{"formula": "L12 Pt3In", "sg": "Pm-3m", "xc": "DFT-PBE", "magnetic moment per atom [μ_B/atom]": 0.00}
{"formula": "Sc2Ti2Ru7As6", "sg": "Fmmm", "xc": "DFT-r2SCAN", "remark": "the magnetic order is undecided", "magnetic moment per atom [μ_B/atom]": 0.08}
{"formula": "Sc3Pt2Sn3", "sg": "P63/mcm", "xc": "DFT-r2SCAN", "magnetic moment per atom [μ_B/atom]": 0.00}
{"formula": "Hf2GeN4", "sg": "Fd-3m", "xc": "DFT-r2SCAN", "magnetic moment per atom [μ_B/atom]": 0.00}
{"formula": "HfMnFe", "sg": "Imma", "xc": "DFT-PBEsol", "magnetic moment per atom [μ_B/atom]": 0.71}
{"formula": "Rb2LiFeF6", "sg": "P4/mmm", "xc": "DFT-HSE06", "magnetic moment per atom [μ_B/atom]": 0.00}
{"formula": "BaI8", "sg": "C2/m", "xc": "DFT-PBE", "magnetic moment per atom [μ_B/atom]": 0.00}
{"formula": "Ni7Ti2O11", "sg": "C2/m", "xc": "r2SCAN+U", "magnetic moment per atom [μ_B/atom]": 0.00}
{"formula": "CsPt2IrSe6", "sg": "P-31m", "xc": "r2SCAN+rVV10", "magnetic moment per atom [μ_B/atom]": 0.00}
{"formula": "ilmenite-type zinc metasilicate", "sg": "R-3", "xc": "DFT-HSE06", "magnetic moment per atom [μ_B/atom]": 0.00}
{"formula": "DySI", "sg": "Pmmn", "xc": "DFT-r2SCAN", "remark": "4f moments left out", "magnetic moment per atom [μ_B/atom]": 0.00}
{"formula": "CoSn", "sg": "P6/mmm", "xc": "DFT-PBE", "magnetic moment per atom [μ_B/atom]": 0.00}
{"formula": "LiTi2Cl6", "sg": "R3", "xc": "r2SCAN+U+rVV10", "remark": "the magnetic order is undecided", "magnetic moment per atom [μ_B/atom]": 0.00}
{"formula": "Cs4AgF5", "sg": "I4", "xc": "DFT-r2SCAN", "magnetic moment per atom [μ_B/atom]": 0.00}
{"formula": "Cs2ZnOs(CN)6", "sg": "Fm-3m", "xc": "r2SCAN+rVV10", "magnetic moment per atom [μ_B/atom]": 0.00}
{"formula": "LiYTe2", "sg": "I41/amd", "xc": "DFT-r2SCAN", "magnetic moment per atom [μ_B/atom]": 0.00}
{"formula": "FeCoPt", "sg": "I4mm", "xc": "DFT-r2SCAN", "magnetic moment per atom [μ_B/atom]": 1.81}
{"formula": "Sc2NH3", "sg": "P-3m1", "xc": "DFT-r2SCAN", "magnetic moment per atom [μ_B/atom]": 0.00}
{"formula": "Lu3Co4Al5", "sg": "Pm", "xc": "DFT-r2SCAN", "magnetic moment per atom [μ_B/atom]": 0.01}
{"formula": "CaLaCuS3", "sg": "Pmmn", "xc": "DFT-r2SCAN", "magnetic moment per atom [μ_B/atom]": 0.00}
{"formula": "Na(NH3)NH2", "sg": "Pmn21", "xc": "DFT-r2SCAN", "magnetic moment per atom [μ_B/atom]": 0.00}
{"formula": "cesium silver antimony bromide double perovskite", "xc": "DFT-r2SCAN", "magnetic moment per atom [μ_B/atom]": 0.00}
{"formula": "LuMn6Sn6", "sg": "P6/mmm", "xc": "DFT-r2SCAN", "magnetic moment per atom [μ_B/atom]": 0.00}
{"formula": "CaLa2Cu2O6", "sg": "I4/mmm", "xc": "DFT-r2SCAN", "magnetic moment per atom [μ_B/atom]": 0.00}
{"formula": "Li2RhGa", "sg": "F-43m", "xc": "DFT-PBE", "magnetic moment per atom [μ_B/atom]": 0.00}
{"formula": "TlAgSe", "sg": "Pnma", "xc": "HSEsol", "magnetic moment per atom [μ_B/atom]": 0.00}
{"formula": "Mn4Fe4Co7Si5", "sg": "P1", "xc": "DFT-r2SCAN", "magnetic moment per atom [μ_B/atom]": 1.15}
{"formula": "TiGeSi", "sg": "Cmcm", "xc": "r2SCAN+rVV10", "magnetic moment per atom [μ_B/atom]": 0.00}
{"formula": "Cs2NiO3", "sg": "Cmme", "xc": "r2SCAN+rVV10", "magnetic moment per atom [μ_B/atom]": 0.00}
{"formula": "chalcopyrite copper indium sulfide", "xc": "DFT-r2SCAN", "magnetic moment per atom [μ_B/atom]": 0.00}
{"formula": "double perovskite La2CuRhO6", "xc": "DFT-r2SCAN", "magnetic moment per atom [μ_B/atom]": 0.20}
{"formula": "Li3SbS4 (lithium thioantimonate)", "sg": "I-43m", "xc": "DFT-HSE06", "magnetic moment per atom [μ_B/atom]": 0.00}